First-principles data

According to transition-state theory on rev-vdW-DF2//r2SCAN+rVV10, the reaction MoO2Cl2 → MoO2Cl* + Cl* on H-terminated Co(0001) with one H atom in every fcc hollow (0.84 nm² cell, gas at 10 Pa) (remark: this method missed its lab check on sticking probabilities; an unconfirmed saddle; another reaction may be faster; the product can fall back, so it assumes a further step that takes 1 s; with estimated vibrations) has a log10 of the site-normalised net rate (s⁻¹) at 150 °C, parallel reactions not considered of -24.7, a log10 of the site-normalised net rate (s⁻¹) at 250 °C, parallel reactions not considered of -22.4, a log10 of the site-normalised net rate (s⁻¹) at 350 °C, parallel reactions not considered of -20.7 and a log10 of the site-normalised net rate (s⁻¹) at 450 °C, parallel reactions not considered of -19.5.
At the optB88-vdW//r2SCAN+rVV10 level, the reaction SiH3(NSi2H6) → SiH3* + NSi2H6* at a full inhibitor layer of aniline (bound by aniline → C6H6N* + ½ H2; 5.4 per nm²) on bare Cu(111) (1.48 nm² cell) (remark: not checked against measurements; the top may be a constrained point on the way into the layer) shows an apparent barrier (transition state vs. separated reactants) of 5.24 eV and a ΔETS, inhibited minus uninhibited surface, each at its best site of 4.66 eV.
According to transition-state theory on r2SCAN+rVV10, MoO2Cl2 adsorbed on a full inhibitor layer of (dimethylamino)trimethylsilane (bound by SiMe3(NMe2) → SiC5H14N* + ½ H2; 2.2 per nm²) on bare (101̄0) face of ruthenium (0.92 nm² cell) (remark: not checked against measurements; r2SCAN+rVV10's magnetism here may be an artefact; with estimated vibrations) has an activation energy of non-dissociative desorption at 400 °C (Arrhenius) of 3.71 eV, a log10 of the frequency factor for molecular desorption in s⁻¹ at 400 °C of 17.4, a log10(k_des/s⁻¹) for molecular desorption at 250 °C of -18.4, a log10(k_des/s⁻¹) for molecular desorption at 400 °C of -10.4 and a log10(k_des/s⁻¹) for molecular desorption at 550 °C of -5.4.
According to transition-state theory on r2SCAN+rVV10, trimethylgallium adsorbed on a full inhibitor layer of butanethiol (bound by BuSH → C4H9S* + ½ H2; 5.6 per nm²) on TiN (100), bare (1.78 nm² cell) (remark: not checked against measurements; its electronic state is in doubt; the reference layer relaxed to a lower form; with estimated vibrations) has a log10(k_des/s⁻¹) for molecular desorption at 150 °C of 12.9.
According to transition-state theory on optB88-vdW//r2SCAN+rVV10, the reaction Ru(tmm)(CO)3 → Ru(tmm)(CO)2* + CO (Ru(tmm)(CO)3 = tricarbonyl(trimethylenemethane)ruthenium) at a full inhibitor layer of (dimethylamino)trimethylsilane (bound by SiMe3(NMe2) + H* → SiC3H9* + C2H7N; 2.8 per nm²) on wurtzite CoO(0001) with 5.7 bridging OH per nm² (a model of native cobalt oxide) (1.40 nm² cell, gas at 10 Pa) (remark: not checked against measurements; from a constrained structure, not a true saddle; this method nearly closes the oxide's gap; with estimated vibrations) has a lg(k/s⁻¹) for the reaction starting from the adsorbed state, 250 °C of -21.0.
According to optB88-vdW//r2SCAN+rVV10, the reaction [C6H5O3P]H* + Ru(EtCp)2 → [C6H5O3P]Ru(EtCp)* + EtCpH (Ru(EtCp)2 = bis(ethylcyclopentadienyl)ruthenium) at a full inhibitor layer of phenylphosphonic acid (bound by PhPO3H2 + OH* → PC6H6O3* + H2O; 3.4 per nm²) on a-SiO₂ with a surface OH coverage of 4.1 per nm² (1.45 nm² cell) (remark: not checked against measurements; from a constrained structure, not a true saddle; one patch of a glass that a learned potential made; the slab has a lower form) has an apparent barrier (transition state vs. separated reactants) of 1.30 eV and an Ea from the adsorbed state of 2.18 eV.
According to rev-vdW-DF2//r2SCAN+rVV10, the reaction Si-H* + GeCl4 → Si-GeCl3* + HCl on H/Si₀.₅Ge₀.₅(100)-(2×1) (two H per dimer, one on each atom) (1.22 nm² cell) (remark: r2SCAN+rVV10 missed its lab check on barriers; one random arrangement of the alloy; other bonds change too) has an Ea from the adsorbed state of 1.42 eV and an apparent barrier (transition state vs. separated reactants) of 1.10 eV.
According to transition-state theory on optB88-vdW//r2SCAN+rVV10, the reaction MoO2Cl2 → MoO2Cl2* (between the inhibitors) at a full inhibitor layer of CF3C2H4SH (bound by CF3C2H4SH → C3H4SF3* + ½ H2; 5.9 per nm²), less one molecule per cell, on bare (110) face of molybdenum (1.54 nm² cell, gas at 10 Pa) (remark: not checked against measurements; from a constrained structure, not a true saddle; the reference layer relaxed to a lower form; the top may be a constrained point on the way into the layer; with estimated vibrations) has a log10 of the site-normalised net rate (s⁻¹) at 250 °C, parallel reactions not considered of -2.9, a log10 of the site-normalised net rate (s⁻¹) at 400 °C, parallel reactions not considered of -2.4 and a log10 of the site-normalised net rate (s⁻¹) at 550 °C, parallel reactions not considered of -2.0.
According to optB88-vdW//r2SCAN+rVV10, the reaction Ru(CO)3(tmm·H)* + H2 → Ru(CO)2(tmm·H)(H2)* + CO on Si(100)-(2×1), with one H on each dimer atom, carrying the product of Si-H* + Ru(tmm)(CO)3 → Si-Ru(CO)3(tmm·H)* (1.18 nm² cell) (remark: not checked against measurements; the precursor's own reaction is doubtful) has a reaction energy from the separated reactants to the separated products of 1.17 eV.
According to transition-state theory on r2SCAN+rVV10, the reaction [C6H5N]H* + Hf(OiPr)4 → [C6H5N]Hf(OiPr)3* + iPrOH (Hf(OiPr)4 = tetraisopropoxohafnium) at a full inhibitor layer of aniline (bound by aniline → C6H6N* + ½ H2; 2.7 per nm²) on bare (110) face of tungsten (1.48 nm² cell, gas at 10 Pa) (remark: not checked against measurements; the separated products may be too high; with estimated vibrations) has an Ea for desorption of the gaseous product (Arrhenius, 250 °C) of 1.01 eV, a lg(A/s⁻¹), desorption of the gaseous product, T = 250 °C of 16.8 and a base-10 logarithm of the product desorption rate constant in s⁻¹ at 250 °C of 7.0.
According to transition-state theory on ωB97M-V//r2SCAN+rVV10, the reaction [C6H4FN]H* + Hf(NMe2)4 → [C6H4FN]Hf(NMe2)3* + HNMe2 (Hf(NMe2)4 = tetrakis(dimethylamido)hafnium) at a full inhibitor layer of FC6H4NH2 (bound by FC6H4NH2 + OH* → C6H5NF* + H2O; 3.3 per nm²), less one molecule per cell, on a-HfO₂ with a surface OH coverage of 6.7 per nm² (1.19 nm² cell, gas at 10 Pa) (remark: not checked against measurements; one patch of a glass that a learned potential made; with estimated vibrations) has a lg(k/s⁻¹) for the reaction starting from the adsorbed state, 250 °C of 0.2.
According to transition-state theory on optB88-vdW//r2SCAN+rVV10, the reaction C6H15OSi* + H2 → C6H16OSi + H* at a full inhibitor layer of butyl(dimethylamino)dimethylsilane (bound by SiMe2(nBu)(NMe2) + H* → SiC6H15* + C2H7N; 2.7 per nm²) on a-Al₂O₃ with a surface OH coverage of 7.2 per nm² (1.11 nm² cell, gas at 10 Pa) (remark: r2SCAN+rVV10 missed its lab check on layers' densities and losses; one patch of a glass that a learned potential made; the slab has a lower form) has a log10 of the site-normalised net rate (s⁻¹) at 150 °C, parallel reactions not considered of -21.3, a log10 of the site-normalised net rate (s⁻¹) at 250 °C, parallel reactions not considered of -16.1, a log10 of the site-normalised net rate (s⁻¹) at 350 °C, parallel reactions not considered of -13.0 and a log10 of the site-normalised net rate (s⁻¹) at 450 °C, parallel reactions not considered of -10.9.